Simulation summary

Within optB88-vdW//rev-vdW-DF2, the reaction NiCp(NO)* → Ni(NO)* + (Cp)* on Ni-terminated δ-Ni2Si(100) (axes b < a < c) precovered with 13.4 Si per nm² (1.05 nm² cell) (remark: the same calculation in rev-vdW-DF2 missed its lab check on clean surfaces' barriers; the barrier may be too high, as the path starts above the reactants' lowest state; the surface itself rearranges; DFT didn't follow the whole path) is found to have a transition-state energy referenced to the vapor-phase reactant of -1.34 eV.

Manganese at the zirconium position in monoclinic zirconia in #14 (charge 0, spin 3/2, about C1 symmetry, nucleus: Zr with 7 O at 2.04 to 2.26 Å, 3.12 Å from the atom with the most spin) was studied in HSE06 hybrid DFT (remark: hardly checked against measurements for such a metal; the isotropic part is numerically unsure by about 3 MHz; the isotropic part lacks core polarization), where its A(⁹¹Zr) principal value (smallest in magnitude) equals -4.64 MHz, its zirconium-91 principal hyperfine coupling (intermediate in magnitude) equals -5.30 MHz and its A(⁹¹Zr) principal value (largest in magnitude) equals -7.02 MHz.

Within PBEsol ΔSCF on r2SCAN+rVV10 geometries, a Zr atom (bonded to 4 N, and to Cu of the surface) of intact adsorbed Zr(NMe2)4 on clean (111) surface of copper (coverage 0.67 per nm²) (remark: not checked against measurements; less sure for a transition metal in a compound) is found to have a core-level Zr 3d5/2 binding-energy shift (relative to Zr bonded to 4 N in gaseous Zr(NMe2)4, after adding the adsorbate-free surface's work function) of 0.09 eV.

Oxygen at the carbon position complexed with scandium at the silicon position in 4H-silicon carbide in #186 (on the hexagonal site of C and the quasi-cubic site of Si, net spin 1 μB at charge 0 and 0 μB at charge -1) was studied in DD-r2SCAN (remark: such values missed their lab check), where its lattice relaxation energy in charge state 0, starting from the relaxed structure of charge state -1 equals 0.66 eV, its electron–phonon coupling strength (Huang–Rhys factor) in charge state 0, from the geometry of charge state -1 equals 15, its energy of the effective phonon mode at charge 0, 1D configuration coordinate for the 0/-1 transition equals 41 meV, its lattice relaxation energy in charge state -1, starting from the relaxed structure of charge state 0 equals 0.55 eV, its electron–phonon coupling strength (Huang–Rhys factor) in charge state -1, from the geometry of charge state 0 equals 11 and its energy of the effective phonon mode at charge -1, 1D configuration coordinate for the 0/-1 transition equals 47 meV.

Within r2SCAN meta-GGA, Ge-doped AlAs (F-43m, 6.8×10²⁰ cm⁻³, 3.12% of As sites substituted) (periodic array of neutral dopants, at the undoped r2SCAN lattice, no spin-orbit coupling) (remark: not checked against measurements) is found to have an energy shift of the top of the valence band on doping, with the cores of the host atoms lined up of 0.186 eV, a retained spectral weight at the valence band maximum (VBM) of 81 %, a Ge share of the VB edge of 15 %, a change in CBM energy due to doping, with the host atom cores as reference of 0.042 eV, an unfolded spectral weight of the conduction band minimum of 99 % and an atom-projected weight of Ge at the conduction band edge EC of 1.0 %.

A C atom (in C12H33N4Zr; bonded to 3 H and C; C-C 1.51 Å) of reacted Zr(NEtMe)4 (turned into C12H33N4Zr (with H from the slab, on O)) on amorphous Al2O3 with 7.2 OH per nm² (coverage 0.45 per nm²) was studied in PBEsol ΔSCF on r2SCAN+rVV10 geometries (remark: its lab check passed, but had no case like this; one small patch, and a learned potential made the glass; the surface is metastable, as it has a lower form; other products may be lower), where its BE(C 1s) relative to E_vac of the surface prior to adsorption (single-line experimental calibration) equals 290.44 eV.

interstitial H near the SiO2/Si(111) interface (5.2 Å into the amorphous SiO2 from interface 1, bonded to 1 H at charge +1, bonded to 1 H at charge -1) was studied in HSE06 hybrid DFT (remark: one site in one model; its rebonding leaves an atom further out short of a bond; the defect moves or rebonds away from this site; this method missed its lab check), where its Fermi level above the amorphous SiO2 VBM at which charge states 0 and -1 have equal formation energy equals 4.52 eV and its (0/-1) charge transition level below the CBM of amorphous SiO2 equals 2.95 eV.

Within rev-vdW-DF2, SiHCl3 on CH3CH(CH3)O-covered C54 TiSi2(111) (Si-terminated, initially 4.4 CH3CH(CH3)O/nm²) (1.36 nm² cell) (remark: the surface itself rearranges; the layer rearranges into a lower form than its reference; the search may have missed a lower arrangement of the layer) is found to have a length of the Cl–Si bond in the adsorbed state of 2.04 angstrom and a length of the Si–H bond in the adsorbed state of 1.48 angstrom.

Within r2SCAN meta-GGA, self-trapped holes (a peroxide at charge +2) in amorphous Ga-Zn oxide (Ga:Zn = 1:2) (on atoms within a few Å of an O site at the top of the valence band, originally bonded to Zn at 1.94 Å, Zn at 1.95 Å, Zn at 1.99 Å, Zn at 2.04 Å) (remark: a learned potential made the glass; not checked against measurements, and a related check on crystals missed; a single hole may be bound too weakly; one site in one model; the holes would rather be in the valence band) is found to have an effective Hubbard correlation energy U of the defect of 0.60 eV.

Within HSE06 hybrid DFT, near-interface Mg_Hf in an a-HfO2/a-InGaZn4O7 stack (0.7 Å into the amorphous HfO2 from interface 1, at a site bonded to 5 O) (remark: one site in one model; a metastable level; involves a charge at which the stack's own anions bond to each other; not converged with the cell's size; this method missed its lab check) is found to have a Fermi level above the amorphous InGaZn4O7 VBM at which charge states +2 and +1 have equal formation energy of 1.76 eV, a (+2/+1) charge transition level below the CBM of amorphous InGaZn4O7 of 0.71 eV, a Fermi level above the amorphous HfO2 VBM at which charge states +2 and +1 have equal formation energy of 1.49 eV and a (+2/+1) charge transition level below the CBM of amorphous HfO2 of 4.07 eV.

Within ωB97M-V/SMD//B3LYP-D4 with no outer waters, [Cd(C2H4NO2)2(H2O)2] in water (distorted octahedral, singlet, ligand bound by 2 amine N and 2 carboxyl O; ligand, in any protonation state: glycinate) is found to have a HOMO eigenvalue of -9.736 eV, an orbital energy of the possibly diffuse LUMO of 0.622 eV, a continuum solvation energy of -290.1 kJ mol⁻¹ and a magnitude of the dipole moment of 22.87 D.

Vanadium at the zinc position in B4 zinc oxide (net spin 1 μB at charge +2 and 2 μB at charge +1) was studied in r2SCAN meta-GGA, where its ΔQ (+2/+1) equals 1.55 amu^½ Å and its largest atom displacement on changing charge state, +2/+1 equals 0.11 angstrom.

Boron at the gallium position complexed with indium at the gallium position in wurtzite gallium nitride in #186 (charge +1, spin 1/2, about C1 symmetry, nucleus: N with 3 Ga at 1.93 Å, with the most spin) was studied in HSE06 hybrid DFT, where its site-projected net spin of p character (PAW sphere) equals 0.525 electrons.

Within ωB97X-D3(BJ), the gas-phase oxidative addition Rh(C2H4)2(acac) + GeH4 → RhH(C2H4)2(GeH3)(acac) (acac: acetylacetonate) (remark: a species has a lower, rearranged form) is found to have a r(Ge···H) in the product (cleaved bond) of 2.52 angstrom, a Mayer bond order (MBO) of the cleaved Ge–H bond in the product of 0.07, a Rh-Ge distance in the product (new bond) of 2.38 angstrom, a Mayer bond index for the Rh-Ge bond formed in the product of 0.93, a Rh-H distance in the product (new bond) of 1.54 angstrom and a Mayer bond index for the Rh-H bond formed in the product of 0.79.

an additional Cl atom in a-Ti42C17N41 (in one cell, at the highest saddle of the easiest endless path, with nearby atoms Ti 2.21, Ti 2.30, Ti 2.33, C 2.36 Å away) was studied in r2SCAN meta-GGA (remark: a learned potential made the glass), where its Bader effective charge of Cl equals -0.63 e, its approximate partial volume of Cl equals 25.4 Å^3 and its max. displacement u_max of the host atoms (reached by Ti) equals 1.03 angstrom.

Within GGA-PBEsol, a single Ta adatom at an A step (with a square microfacet) of Pd(111) (remark: the same calculation in r2SCAN+rVV10 missed its lab check on metal adatoms; one such structure, met by chance) is found to have an adsorption energy relative to the gas-phase atom after incorporation into or restructuring of the surface of -10.853 eV.